DFT results

Compound, Symmetry, Case, Theory, Result
AgGaGeSe4(001), "I-4, #82", "terminated by Ge over 2 Se and, on the other side, terminated by 2 Se over AgGa", r2SCAN+rVV10, mean specific surface energy 0.64 J m⁻²; occupied surface-state energy relative to the VBM 0.11 eV; energy of the lowest unoccupied surface state below the CBM 0.29 eV; average isotropic surface stress (positive = tensile) 1.0 N/m
Nb5MoSn2(001), "P-4m2, #115", "terminated by Nb2Sn over Mo and, on the other side, terminated by Nb over Nb2Sn", DFT (r2SCAN), mean specific surface energy 2.21 J m⁻²; average isotropic surface stress (positive = tensile) 2.1 N/m